First-principles data

bond-breaking attack by aqueous H2O2, whose O–O bond stays intact, on the Ti–O bond of the Ti-silicate model cluster Ti(OH)3–OSi(OH)3, extra explicit waters: 3, etchant: 1 M, path: new group binds to the metal first by ωB97M-V/SMD//B3LYP-D4 (remark: this method missed its lab check; includes the metal's uptake of water; the metal may hold too few waters; forms with a further bridge, which can be much lower, were left out) → ΔG(separated reactants → Int3, 25 °C) with the bond unbroken and a new metal-bound group other than H₂O -38.6 kJ/mol, free energy of the H-transfer transition state TS4 relative to the isolated reactants at 25 °C 3.0 kJ/mol, Gibbs energy of the fourth intermediate relative to the separated reactants, with the bond whole and a new group other than water on the metal, 25 °C -9.2 kJ/mol, free-energy difference at 25 °C (fifth transition state, with Ti–O cleavage, minus separated reactants) -0.6 kJ/mol, ΔGPC relative to isolated reactants (T = 25 °C) -10.9 kJ/mol
oxidative attack of H2O2 together with HF on the Si–Si bond of the silicon model cluster SiH(SiH3)(OH)-SiH3 in water, 3 additional explicit water molecules, 1 M preassociated etchant, single-step oxidation by ωB97M-V/SMD//B3LYP-D4 (remark: this method missed its lab check) → overall free-energy barrier ΔG‡ (25 °C, largest climb from the reactants or any earlier minimum) 98.0 kJ/mol, log10 of the pseudo-first-order Eyring rate constant per bond in s⁻¹ at 25 °C and 1 mol/L preassociated etchant -4.4
hydroxylated bixbyite In2O3(111), OH_br density = 3.4 nm⁻² (br = bridging), reaction O-SnI3* + H2O → O-SnI2(OH)* + HI (co-reactant's ligand exchange; following O-H* + SnI4 → O-SnI3* + HI; the grafted Sn is bonded to one O and one OH of the surface), periodic surface cell, 1.78 nm² by HSE06-D3(BJ)//r2SCAN+rVV10 (remark: r2SCAN+rVV10 missed its lab check on barriers; a higher saddle may lie on the way; a lower path may exist; the barrier may be largely the molecule's release from another site) → activation barrier relative to the adsorbed state 1.63 eV, relative energy of the transition state (zero = separated reactants) 0.61 eV, reverse barrier from the adsorbed products 0.20 eV, ΔE‡_overall, largest rise from any state to a subsequent one, desorption step included 1.99 eV
the reaction SiH4* + Br* → SiH3* + HBr* on Si-terminated Mo3Si(110) precovered with 7.4 Br per nm², 1.35 nm² cell by rev-vdW-DF2 (remark: this method missed its lab check on clean surfaces' barriers; the barrier may be too high, as the path starts above the reactants' lowest state; the layer rearranges into a higher form than its reference, and a lower one may exist; only an estimate, as no saddle converged; it binds differently on the clean surface) → difference in gas-referenced transition-state energy between the covered and clean surfaces (covered − clean) 4.12 eV
H at an O vacancy site in amorphous In Y oxide with In and Y in the atomic ratio 5:1, mean of the values at the individual sites by r2SCAN (remark: a learned potential made the glass; not checked against measurements; leaves out levels buried in the valence band, so may be too shallow; some of its traps are shallow in r2SCAN, and may ionise in a larger cell) → filled Kohn-Sham defect level relative to the conduction band minimum, charge -1 -0.13 eV
titanium diboride (space group #191), Au_B, element-rich limits at μi = μi(pure element) or where a vacancy formation energy reaches zero, other compounds neglected by RPBE on r2SCAN geometries (remark: not checked against measurements; may not be converged with the cell's size) → Au impurity formation energy in the Ti-rich limit, referenced to bulk Au 5.12 eV, Au impurity formation energy in the B-rich limit, referenced to bulk Au 6.67 eV
a-Al2O3 with Mo(110) top and bottom electrodes, Al atom (bonded to 3 O at 1.82 to 1.86 Å and 3 Mo at 2.78 to 3.00 Å; 2.3 Å into the amorphous Al2O3 from the electrode's outer plane) in a stack by LAK ΔSCF on r2SCAN geometries (remark: atoms' shifts narrowly missed their lab check; one small model of the interface; the stack has a lower, rebuilt form; the oxide's binding energies are probably too high) → Al 2p core-electron binding energy (CEBE) from the Fermi level, with one-line calibration to experiment 74.01 eV
4H-silicon carbide, N_C–v_C, h and k C sites, moment 0 μB for q = +1 and 1 μB for q = 0, metastable structure for q = +1 by DD-r2SCAN + one-dimensional multiphonon theory with HSE06 coupling (remark: from an extrapolated curve; other routes probably dominate; such values missed their lab check badly, and real capture can be far faster) → electron-capture cross section of the +1 charge state at 300 K, direct multiphonon process 8.8e-21 cm², direct multiphonon hole capture cross-section at 300 K, charge state 0 3.9e-20 cm²